a-InGaZnO4 (cooling rate 3 K/ps), O atom (neighbours Ga at 1.82 Å (which has 4 O), Ga at 1.83 Å (4 O), Zn at 2.00 Å (4 O)), defect-free, melt-quenched sample 7, broadened by 1 eV, energy scale aligned to the experimental peak of ZnO by LAK with a full core hole on r²SCAN geometries (remark: such values missed their lab check; a learned potential made the glass) → O K-edge XANES onset energy at σ = 0.25 Mb 532.48 eV, center of gravity of the O K-edge absorption from 528 to 548 eV 538.88 eV, photon energy of the 1st of 2 absorption maxima at the oxygen K edge 535.5 eV, O K-edge NEXAFS peak energy (2nd peak out of 2) 537.8 eV